Simulation summary

HSE06 predicts that the point defect Sr_Ga in monoclinic gallium oxide (charge 0, spin 1/2, on the Ga site with 6 O at a mean 2.00 Å, about C1 symmetry, nucleus: Ga with 4 O at 1.81 to 1.90 Å, 1.9 Å from the atom with the most spin) (remark: a lower, rearranged state exists; the isotropic part lacks core polarization) has a principal ⁶⁹Ga hyperfine value (smallest in size) of -58.9 MHz, a principal ⁶⁹Ga hyperfine value (middle in size) of -61.4 MHz and a principal ⁶⁹Ga hyperfine value (largest in size) of -63.8 MHz. HSE06 gives a nearest-neighbor Fᵢ–Mn_Ga pair in wurtzite gallium nitride (charge 0, spin 3/2, about Cs symmetry, nucleus: Ga with 4 N at 1.94 to 1.98 Å, 3.22 Å from the atom with the most spin) (remark: the isotropic part lacks core polarization) a principal ⁶⁹Ga hyperfine value (smallest in size) of 21.8 MHz, a principal ⁶⁹Ga hyperfine value (middle in size) of 22.1 MHz and a principal ⁶⁹Ga hyperfine value (largest in size) of 27.5 MHz. HSE06 predicts that a nearest-neighbor Si_Ga–O_As pair in zinc-blende gallium arsenide (charge +1, spin 1/2, about C1 symmetry, nucleus: Ga with 3 As at 2.40 to 2.42 Å, 4.14 Å from the atom with the most spin) (remark: this charge is never the stable one; the isotropic part lacks core polarization) has a principal ⁶⁹Ga hyperfine value (smallest in size) of 22.5 MHz, a principal ⁶⁹Ga hyperfine value (middle in size) of 23.4 MHz and a principal ⁶⁹Ga hyperfine value (largest in size) of 68.1 MHz.